Simulation summary

When Mg2HfSnO6 (R3) is calculated with r2SCAN, the spontaneous polarization is 76.2 μC/cm2, the barrier height for polarisation switching, upper bound is 88.5 meV per atom, the polar well depth ΔE per atom (upper bound) is 41.0 meV per atom, the intrinsic coercive field E_c (upper bound) is 59.9 MV/cm and the excess energy of the non-polar reference phase over the polar crystal is 41.0 meV per atom.
When BaZnO2 (Pna21) is calculated with r2SCAN, the spontaneous polarization is 4.4 μC/cm2, the barrier height for polarisation switching, upper bound is 20.9 meV per atom, the polar well depth ΔE per atom (upper bound) is 20.9 meV per atom and the excess energy of the non-polar reference phase over the polar crystal is 20.9 meV per atom.
We ran r2SCAN+rVV10 on orthorhombic BaCaMgSbAs (No. 36) and found that its spontaneous polarization is 21.1 μC/cm2, its barrier height for polarisation switching, upper bound is 50.0 meV per atom, its polar well depth ΔE per atom (upper bound) is 50.0 meV per atom, its intrinsic coercive field E_c (upper bound) is 19.9 MV/cm and its excess energy of the non-polar reference phase over the polar crystal is 50.0 meV per atom.
When hexagonal W3MoS8 (No. 187) is calculated with r2SCAN+rVV10, the spontaneous polarization is 0.0 μC/cm2.